First-principles data

compound & space group & functional & result \\
\hline
Ca2MgAu3 & P-3m1 & r2SCAN & free-carrier plasma energy without interband screening 4.94 eV; lowest bulk plasmon energy 11.13 eV; −Re(ε)/Im(ε) at a wavelength of 633 nm 1.3; solar absorptance of an opaque sample 23 %; T_vis of a 10 nm film 42 %; width of the energy range where the principal components of Re ε differ in sign 0.00 eV \\
Sc2ZrInB & P4/mmm & r2SCAN & free-carrier plasma energy without interband screening 1.67 eV; lowest of the three principal unscreened plasma energies 1.33 eV; lowest bulk plasmon energy 14.45 eV; solar absorptance of an opaque sample 51 %; T_vis of a 10 nm film 24 %; width of the energy range where the principal components of Re ε differ in sign 0.00 eV \\
La6Ir2AsSe3 & C2/m & r²SCAN+rVV10 & free-carrier plasma energy without interband screening 1.90 eV; lowest of the three principal unscreened plasma energies 1.30 eV; lowest bulk plasmon energy 11.64 eV; solar absorptance of an opaque sample 64 %; T_vis of a 10 nm film 48 %; width of the energy range where the principal components of Re ε differ in sign 0.00 eV \\
Y2Pd3GaAl4 & P-4m2 & r2SCAN & free-carrier plasma energy without interband screening 4.91 eV; lowest of the three principal unscreened plasma energies 3.21 eV; lowest bulk plasmon energy 14.26 eV; −Re(ε)/Im(ε) at a wavelength of 633 nm 0.85; solar absorptance of an opaque sample 36 %; T_vis of a 10 nm film 39 % \\
Mg5PtAg4 & P4/mmm & r2SCAN & free-carrier plasma energy without interband screening 7.72 eV; lowest of the three principal unscreened plasma energies 7.30 eV; lowest bulk plasmon energy 7.84 eV; −Re(ε)/Im(ε) at a wavelength of 633 nm 1.2; solar absorptance of an opaque sample 18 %; T_vis of a 10 nm film 28 % \\
Ca2Y & P-3m1 & r2SCAN & free-carrier plasma energy without interband screening 2.19 eV; lowest bulk plasmon energy 4.30 eV; optical transparency window width ΔE above the plasmon 0.00 eV; −Re(ε)/Im(ε) at a wavelength of 633 nm 0.76; solar absorptance of an opaque sample 39 %; T_vis of a 10 nm film 48 % \\
SrIr2Zn & R-3m & r2SCAN & free-carrier plasma energy without interband screening 2.84 eV; lowest of the three principal unscreened plasma energies 1.08 eV; lowest bulk plasmon energy 6.70 eV; solar absorptance of an opaque sample 48 %; T_vis of a 10 nm film 42 %; width of the energy range where the principal components of Re ε differ in sign 0.51 eV \\
CaFeRhC2 & I-4m2 & r2SCAN & free-carrier plasma energy without interband screening 2.62 eV; lowest bulk plasmon energy 12.24 eV; solar absorptance of an opaque sample 54 %; T_vis of a 10 nm film 31 %; average interband ε₂ between 800 and 2500 nm 24 \\
La3Rh7Pt2 & R-3m & r2SCAN & free-carrier plasma energy without interband screening 3.19 eV; lowest of the three principal unscreened plasma energies 2.94 eV; lowest bulk plasmon energy 10.40 eV; −Re(ε)/Im(ε) at a wavelength of 633 nm 0.32; solar absorptance of an opaque sample 36 %; T_vis of a 10 nm film 19 % \\
LaMgPd2Si2 & P-3m1 & r2SCAN & free-carrier plasma energy without interband screening 5.17 eV; lowest of the three principal unscreened plasma energies 4.09 eV; lowest bulk plasmon energy 14.68 eV; −Re(ε)/Im(ε) at a wavelength of 633 nm 0.26; solar absorptance of an opaque sample 43 %; T_vis of a 10 nm film 44 % \\
Ca2Ni3PdP4 & P-4m2 & r2SCAN & free-carrier plasma energy without interband screening 3.87 eV; lowest of the three principal unscreened plasma energies 2.98 eV; lowest bulk plasmon energy 17.91 eV; −Re(ε)/Im(ε) at a wavelength of 633 nm 0.50; solar absorptance of an opaque sample 42 %; T_vis of a 10 nm film 40 % \\
Sc5MgPd6 & Immm & r2SCAN & free-carrier plasma energy without interband screening 5.07 eV; lowest of the three principal unscreened plasma energies 4.72 eV; lowest bulk plasmon energy 10.53 eV; −Re(ε)/Im(ε) at a wavelength of 633 nm 0.93; solar absorptance of an opaque sample 35 %; T_vis of a 10 nm film 55 % \\
YMnCoC2 & I-4m2 & r2SCAN & free-carrier plasma energy without interband screening 2.80 eV; lowest of the three principal unscreened plasma energies 2.53 eV; lowest bulk plasmon energy 12.77 eV; solar absorptance of an opaque sample 47 %; T_vis of a 10 nm film 29 %; width of the energy range where the principal components of Re ε differ in sign 0.00 eV \\
Hf6IrBi2 & P-62m & r2SCAN & free-carrier plasma energy without interband screening 3.47 eV; lowest of the three principal unscreened plasma energies 1.86 eV; lowest bulk plasmon energy 17.88 eV; solar absorptance of an opaque sample 45 %; T_vis of a 10 nm film 21 %; width of the energy range where the principal components of Re ε differ in sign 0.00 eV \\
Ba3Ni3Ga8 & Immm & r2SCAN & free-carrier plasma energy without interband screening 3.13 eV; lowest of the three principal unscreened plasma energies 2.86 eV; lowest bulk plasmon energy 11.68 eV; −Re(ε)/Im(ε) at a wavelength of 633 nm 0.10; solar absorptance of an opaque sample 45 %; T_vis of a 10 nm film 27 % \\
Ti8CN7 & Fm-3m & r2SCAN & free-carrier plasma energy without interband screening 6.02 eV; lowest bulk plasmon energy 2.38 eV; optical transparency window width ΔE above the plasmon 0.00 eV; −Re(ε)/Im(ε) at a wavelength of 633 nm 2.6; solar absorptance of an opaque sample 29 %; T_vis of a 10 nm film 73 % \\